{"formula": "hafnium disulphide", "sg": "Fd-3m", "case": "(001) surface plane, 5.1 Å film", "xc": "HSE06", "computed smallest direct gap [eV]": 2.567}
{"formula": "In7Mg", "sg": "Fm-3m", "case": "Ca substitutional on Mg, 1 in 4", "xc": "r²SCAN", "remark": "doubtful", "density of states within about 0.4 eV of the Fermi level [states/eV per atom]": 0.491}
{"formula": "ZnMgSe2", "sg": "I-42d", "case": "Sb substitutional on Mg, 1 in 8", "xc": "r²SCAN", "substitution energy [eV]": 4.80}
{"formula": "YSbS3", "sg": "P2_1/m", "case": "(010) surface plane, 8.1 Å film", "xc": "PBEsol", "electron affinity [eV]": 4.11}
{"formula": "Fe3Co2", "sg": "P4/mmm", "xc": "r2SCAN+rVV10", "density of states within about 0.2 eV of the Fermi level [states/eV per atom]": 0.337, "spin polarisation near the Fermi level [%]": -21.22, "largest spin moment on one atom [μB]": 3.079}
{"formula": "MgCd2S2Se", "sg": "Imm2", "xc": "HSE06", "computed widest gap near the Fermi level [eV]": 2.387, "computed gap between filled and empty levels [eV]": 2.387}
{"formula": "Zn4Pd5Sc", "sg": "P4/mmm", "case": "(110) surface plane, 9.0 Å film", "xc": "SOGGA", "computed band gap [eV]": 0.00}
{"formula": "Al3AuPt2Zr3", "sg": "P31m", "case": "neutral antisite Au on the Zr sublattice, 54-atom cell", "xc": "HISS", "density of states within about 0.4 eV of the Fermi level [states/eV per atom]": 0.378}
{"formula": "Cu4Ca2GeAs3", "sg": "P-4m2", "xc": "MACE-MPA-0 (machine-learned potential)", "volume [Å³/atom]": 18.0}
{"formula": "Si4C", "sg": "C2/m", "case": "neutral C vacancy, 30-atom cell", "xc": "WC", "density of states within about 0.4 eV of the Fermi level [states/eV per atom]": 0.182}
{"formula": "CaIrO3", "case": "(001) film, about 10 Å thick", "xc": "r²SCAN", "work function [eV]": 4.65}
{"formula": "Ca8PN4", "sg": "F-43m", "case": "(001) surface plane, 15.7 Å film", "xc": "optPBE-vdW", "work function [eV]": 2.42}